PBEsol on rescaled r2SCAN geometries predicts that a pair of substitutional vanadium (replacing copper) and interstitial nitrogen atoms in Cu (Fm-3m, cubic) (108-site cell, d_pair = 1.76 Å, 4 host neighbors in common, CN(N–Cu) = 5) (remark: not checked against measurements) has a binding energy of the complex (positive if association is favoured) of 1.580 eV.
RPBE on rescaled r2SCAN geometries predicts that the Ta-O pair (Ta on Ru's site and interstitial O) in Ru (P63/mmc) (96-site supercell) (remark: not checked against measurements) has a binding energy (most stable structure identified, positive for attraction and negative for repulsion) of 0.560 eV.
RPBE on rescaled r2SCAN geometries predicts that a pair of boron and oxygen interstitials in Mo (Im-3m, cubic) (108-atom host supercell) (remark: not checked against measurements; the interaction reaches far, so further shells and periodic images may matter) has a binding energy (most stable structure identified, positive for attraction and negative for repulsion) of 0.477 eV.
DFT (r2SCAN) gives off-center C_Ni paired with off-center N_Ni in NiSi (Pnma, orthorhombic) (MnP type structure, 96-site supercell, 3.17 Å apart, on lattice sites 3.34 Å apart, sharing 1 host neighbour, C beside 4 Si and 1 Ni, N beside 3 Si and 1 Ni) (remark: not checked against measurements; may include binding to the vacancies beside the guests; the interaction reaches far, so further shells and periodic images may matter) a binding energy of the complex (positive if association is favoured) of -0.176 eV.